Calculated properties

crystal & symmetry & case & theory & remark & result \\
\hline
amorphous phase of TiSi₂O₆ & - & one Kr atom, at one cell's lowest site, centred 3.24 Å from the nearest atom of the undisturbed glass, closest contact Kr to O 3.35 Å & PBE0-D3(BJ) on r²SCAN+rVV10 geometries & not checked against measurements; a learned potential made the glass; bonds of the glass change & ΔE_sol (free gas → dissolved state, negative if exothermic) -0.19 eV \\
borosilicate glass with four B to 15 Si (modelled as Si30B8O72) & - & one NH3 molecule, at one cell's lowest site, centred 2.19 Å from the nearest atom of the undisturbed glass, closest contact N to B 1.67 Å & r²SCAN on r²SCAN+rVV10 geometries & not checked against measurements; the glass is a bond-switching model & ΔE_sol (free gas → dissolved state, negative if exothermic) -0.82 eV \\
an extra Ni atom in amorphous LaAlO3 & - & charge +3, Fermi level at mid-gap, mean over cells' lowest sites & r2SCAN meta-GGA & not checked against measurements; a learned potential made the glass & solution energy relative to bulk Ni 2.77 eV; solution energy relative to a free Ni atom -1.82 eV \\
an extra B atom in amorphous Ru80P20 & - & relaxed from the largest voids, mean over sites & PBEsol on r²SCAN geometries & not checked against measurements; a learned potential made the glass & solution energy relative to bulk B -0.61 eV \\
Ti₂CN & #141 & Cd_C, an ordered alloy & RPBE on r²SCAN geometries & not checked against measurements & solution energy of Cd relative to bulk Cd and diamond 7.41 eV \\
additional gallium atom in the amorphous Ni₅₀Zr₅₀ matrix & - & relaxed from the largest voids, mean over sites & r2SCAN meta-GGA & not checked against measurements; a learned potential made the glass & solution energy relative to bulk Ga -0.74 eV; E_sol at the TS of the minimum-barrier hop (vs. bulk Ga) 0.00 eV \\
Mo2N & I41/amd & Pt on N's site & optB86b-vdW on r²SCAN geometries & not checked against measurements; the host's order may not be its lowest; the perfect host can distort, which makes this less sure & heat of solution of platinum (references: bulk Pt, N₂) 6.09 eV \\
Ti₂AlN & #194 & carbon trapped by the nitrogen vacancy, C next to 6 Ti, including the vacancy's formation, C taken from CH4 with release of H2, removed N referred to the pure element & r2SCAN meta-GGA & not checked against measurements & dissolution energy neglecting zero-point vibrations 3.08 eV; E_sol (with ZPE) 2.53 eV \\
Fe & Im-3m & B trapped at a vacancy, ferromagnetic, B next to 14 Fe, including the vacancy's formation, B taken from α-rhombohedral B & r²SCAN on rescaled RPBE geometries & not checked against measurements; this functional tends to overestimate metals' moments & dissolution energy neglecting zero-point vibrations 0.73 eV \\
TaN & P-6m2 & Y on Ta's site & optB86b-vdW on r²SCAN geometries & not checked against measurements & heat of solution of yttrium (references: bulk Y and bulk Ta) 1.42 eV \\
additional platinum atom in the amorphous HfO₂ matrix & - & charge +3, Fermi level at mid-gap, mean over cells' lowest sites & r2SCAN meta-GGA & not checked against measurements; a learned potential made the glass & solution energy relative to bulk Pt 4.61 eV; solution energy relative to a free Pt atom -1.06 eV \\
TiSi & #62 & Arᵢ, most stable site, Ar next to 3 Ti and 1 Si, host Si displaced off the lattice sites, Ar taken from Ar gas & r²SCAN+rVV10 on rescaled r²SCAN geometries & not checked against measurements; the small cell strains the interstitial, raising its energy & dissolution energy neglecting zero-point vibrations 10.24 eV; solution energy including r2SCAN zero-point energy 10.29 eV \\
TiSi₂ & #63 & boron trapped by the silicon vacancy, the lowest of the inequivalent Si sites, B next to 2 Si and 6 Ti, including the vacancy's formation, B taken from α-rhombohedral B, removed Si referred to the pure element & RPBE on rescaled r²SCAN geometries & not checked against measurements & dissolution energy neglecting zero-point vibrations 0.40 eV \\
Ta₂N & #162 & boron trapped by the nitrogen vacancy, the lowest of the inequivalent N sites, B next to 6 Ta, including the vacancy's formation, B taken from α-rhombohedral B, removed N referred to the pure element & RPBE on rescaled r²SCAN geometries & not checked against measurements & dissolution energy neglecting zero-point vibrations 0.71 eV \\
OsAl & Pm-3m & Fe on Al's site & r2SCAN meta-GGA & not checked against measurements & heat of solution of iron (references: bulk Fe and bulk Al) 0.90 eV \\
CoSi₂ & #225 & In_Co & r2SCAN meta-GGA & not checked against measurements & heat of solution of indium (references: bulk In and bulk Co) 3.97 eV \\
NiSi₂ & #225 & Al_Ni & r2SCAN meta-GGA & not checked against measurements & heat of solution of aluminum (references: bulk Al and bulk Ni) 3.11 eV \\
NbB₂ & #191 & Pd_Nb & optB86b-vdW on r²SCAN geometries & not checked against measurements & heat of solution of palladium (references: bulk Pd and bulk Nb) 2.92 eV \\
AuAl₂ & #225 & vanadium atom occupying a gold lattice site, rich limits set by the pure elements or spontaneous vacancies, ignoring other compounds & RPBE on r²SCAN geometries & not checked against measurements & solution energy of V under Au-rich conditions, relative to bulk V 3.12 eV; solution energy of V under Al-rich conditions, relative to bulk V 1.86 eV \\
VN & #187 & Li_V, rich limits set by the pure elements or spontaneous vacancies, ignoring other compounds & PBEsol on r²SCAN geometries & not checked against measurements & solution energy of Li under V-rich conditions, relative to bulk Li 3.13 eV; solution energy of Li under N-rich conditions, relative to bulk Li 0.37 eV \\
Ta₄N₅ & #87 & Sc_Ta, rich limits set by the pure elements or spontaneous vacancies, ignoring other compounds & PBEsol on r²SCAN geometries & not checked against measurements & solution energy of Sc under Ta-rich conditions, relative to bulk Sc -1.58 eV; solution energy of Sc under N-rich conditions, relative to bulk Sc -4.42 eV \\
additional cobalt atom in the amorphous TeO₂ matrix & - & charge 0, mean over cells' lowest sites & HSE06 on r²SCAN geometries & not checked against measurements; a learned potential made the glass & solution energy relative to a free Co atom -4.12 eV \\
TaSi₂ & #180 & La_Ta & r2SCAN meta-GGA & not checked against measurements & heat of solution of lanthanum (references: bulk La and bulk Ta) 4.45 eV \\
Pd & #225 & Fᵢ, most stable site, F next to 4 Pd, F taken from F2 gas & PBEsol on rescaled r²SCAN geometries & not checked against measurements; run without spin, though r2SCAN would give the crystal moments & dissolution energy neglecting zero-point vibrations 1.70 eV; solution energy including r2SCAN zero-point energy 1.73 eV \\